## Sc2SeTe2 (R3m), +2.4% (0001) biaxial strain
r2SCAN+rVV10 results
m_e*: 0.66 m_e